Computed values

Sr2Pd6As (C2/m) by r2SCAN → formation enthalpy -0.6 eV per atom
CeAg2Se3 (P21/m) by r2SCAN+rVV10 → formation enthalpy -0.9 eV per atom